DFT results

Compound & Symmetry & Method & Result \\
\hline
C5H6AuCl2N11 & P-1 & r2SCAN+rVV10 & shortest C–H distance 1.08 Å; closest N–N contact distance 1.14 Å; shortest C–N distance 1.35 Å; closest C–C contact distance 1.36 Å; shortest C–Cl distance 1.68 Å; shortest Au–C distance 2.01 Å \\
Sc4BSe3 & Cmmm & r²SCAN & shortest Sc–B distance 2.40 Å; shortest Sc–Se distance 2.69 Å \\
ScRhZn2 & I4/mmm & r²SCAN & shortest Sc–Rh distance 2.74 Å; closest Zn–Zn contact distance 2.74 Å \\
InV2C & R-3m & r²SCAN & shortest V–C distance 2.03 Å; shortest V–In distance 2.93 Å \\
NiMgSc & Cmcm & r²SCAN & closest Ni–Ni contact distance 2.44 Å; shortest Sc–Ni distance 2.62 Å; shortest Mg–Ni distance 2.71 Å \\
Nb4CsCl11 & Pmma & r²SCAN & shortest Nb–Cl distance 2.42 Å; shortest Cs–Cl distance 3.59 Å \\
Ga3Ag6La2 & P-62m & r²SCAN & shortest Ag–Ga distance 2.60 Å; shortest La–Ag distance 3.25 Å \\
Rb6Te2O9 & C2/c & r²SCAN & shortest Te–O distance 1.82 Å; shortest Rb–O distance 2.73 Å \\
IrAg2LiF8 & P2/m & r2SCAN+rVV10 & shortest Li–F distance 1.80 Å; shortest Ir–F distance 1.92 Å; shortest Ag–F distance 2.20 Å \\
Sn2Ga2SrBa2 & Immm & r²SCAN & closest Ga–Ga contact distance 2.40 Å; shortest Ga–Sn distance 2.73 Å; shortest Ba–Sn distance 3.55 Å; shortest Sr–Ga distance 3.62 Å \\
AuRu2Nb & P4/mmm & r²SCAN & shortest Nb–Ru distance 2.75 Å; shortest Ru–Au distance 2.75 Å \\
Ba3UTe7 & Imm2 & r2SCAN+rVV10 & closest Te–Te contact distance 2.75 Å; shortest U–Te distance 3.08 Å; shortest Ba–Te distance 3.48 Å \\
PdCoTi2 & P4/mmm & r²SCAN & shortest Ti–Co distance 2.60 Å; shortest Ti–Pd distance 2.73 Å \\
AuCuMg2Sb2 & Pm & r²SCAN & shortest Cu–Sb distance 2.65 Å; shortest Mg–Cu distance 2.71 Å; shortest Mg–Au distance 2.73 Å; shortest Au–Sb distance 2.76 Å \\
AgPt4Sr & F-43m & r²SCAN & closest Pt–Pt contact distance 2.69 Å; shortest Pt–Ag distance 3.16 Å; shortest Sr–Pt distance 3.16 Å \\
Cr2LiRb3Br9 & P-3m1 & r2SCAN+U+rVV10 & shortest Cr–Br distance 2.53 Å; shortest Li–Br distance 2.68 Å; shortest Rb–Br distance 3.66 Å \\
BiScYSe & R3m & r2SCAN+rVV10 & shortest Sc–Se distance 2.76 Å; shortest Y–Se distance 2.95 Å; shortest Sc–Bi distance 2.97 Å \\
Bi2AuPd2 & Immm & r²SCAN & shortest Pd–Au distance 2.73 Å; shortest Pd–Bi distance 2.95 Å \\
Mg2Ni3IrSi4 & P-4m2 & r²SCAN & shortest Ni–Si distance 2.23 Å; shortest Ir–Si distance 2.35 Å; shortest Mg–Ni distance 2.86 Å \\
RhPd2Sb & F-43m & r²SCAN & closest Pd–Pd contact distance 2.74 Å; shortest Pd–Rh distance 2.74 Å; shortest Pd–Sb distance 2.74 Å \\
PtIr9V2 & P4/mmm & r²SCAN & shortest V–Ir distance 2.63 Å; closest Ir–Ir contact distance 2.67 Å; shortest Ir–Pt distance 2.71 Å \\
Pd2RbCl8 & C2/m & r2SCAN+rVV10 & shortest Pd–Cl distance 2.27 Å; shortest Rb–Cl distance 3.32 Å \\
Ir3Rh3Cr2 & Pmmm & r²SCAN & shortest Cr–Ir distance 2.68 Å; shortest Rh–Ir distance 2.68 Å; closest Rh–Rh contact distance 2.68 Å \\
CSO3ClF3 & P21/c & r2SCAN+rVV10 & shortest C–F distance 1.32 Å; shortest C–O distance 1.40 Å; shortest S–O distance 1.42 Å; shortest S–Cl distance 2.00 Å \\
Cu2LaSbAs & P4/nmm & r²SCAN & shortest Cu–As distance 2.48 Å; shortest Cu–Sb distance 2.56 Å; shortest La–As distance 3.24 Å \\
Pt5Au3 & Pmmm & r²SCAN & closest Pt–Pt contact distance 2.77 Å; closest Au–Au contact distance 2.81 Å \\
Sn2GaMgSr & I-4m2 & r²SCAN & shortest Ga–Sn distance 2.88 Å; shortest Mg–Sn distance 2.88 Å; shortest Sr–Sn distance 3.55 Å \\
SnCsSbF6 & P3 & r²SCAN & shortest Sb–F distance 1.97 Å; shortest Sn–F distance 2.08 Å; shortest Cs–F distance 2.99 Å \\
Zn4NaAs3 & P6_3/mmc & r²SCAN & shortest Zn–As distance 2.41 Å; shortest Na–As distance 3.07 Å \\
Ag2EuBa & Pmn2_1 & r²SCAN & closest Ag–Ag contact distance 2.93 Å; shortest Eu–Ag distance 3.20 Å; shortest Ba–Ag distance 3.44 Å \\
AuPd2Te6 & P-31m & r2SCAN+rVV10 & shortest Pd–Te distance 2.72 Å; shortest Au–Te distance 2.82 Å \\
NpTl2CsBr8 & P2/m & r2SCAN+rVV10 & shortest Np–Br distance 2.75 Å; shortest Tl–Br distance 3.03 Å; shortest Cs–Br distance 3.59 Å \\